Calculated properties

| crystal | symmetry | method | result |
|---|---|---|---|
| monoclinic YScSi2O7 | C2 | r²SCAN | elastic modulus c11 321 GPa; elastic modulus c12 96.8 GPa; elastic modulus c13 118 GPa; elastic modulus c22 209 GPa; elastic modulus c23 124 GPa; elastic modulus c33 229 GPa |
| PbO | Pmn21 | r2SCAN+rVV10 and r2SCAN | elastic modulus c44 8.2 GPa; elastic modulus c55 4.9 GPa; elastic modulus c66 6.8 GPa |
| wurtz-stannite Li2CdGeS4 | - | r²SCAN | elastic modulus c11 82.6 GPa; elastic modulus c12 31.6 GPa; elastic modulus c13 27.0 GPa; elastic modulus c22 58.4 GPa; elastic modulus c23 25.1 GPa; elastic modulus c33 77.5 GPa |
| monoclinic Bi6ZnO8(SO4)2 | C2 | r²SCAN | elastic modulus c46 -3.0 GPa |
| hexagonal BaCl2 | P-62m | r2SCAN+rVV10 and r2SCAN | elastic modulus c11 63.5 GPa; elastic modulus c12 31.9 GPa; elastic modulus c13 27.8 GPa; elastic modulus c33 56.4 GPa; elastic modulus c44 19.6 GPa |
| cobaltite (CoAsS) | - | r²SCAN | elastic modulus c11 344 GPa; elastic modulus c12 41.3 GPa; elastic modulus c13 44.3 GPa; elastic modulus c22 349 GPa; elastic modulus c23 41.0 GPa; elastic modulus c33 344 GPa |
| orthorhombic YNbRh2Bi2 | Pmn21 | r²SCAN | elastic modulus c44 49.8 GPa; elastic modulus c55 48.5 GPa; elastic modulus c66 51.1 GPa |
| K2PbP4O12 | I-4 | r²SCAN | elastic modulus c11 61.0 GPa; elastic modulus c12 8.7 GPa; elastic modulus c13 13.9 GPa; elastic modulus c33 62.5 GPa; elastic modulus c44 18.9 GPa; elastic modulus c66 17.0 GPa |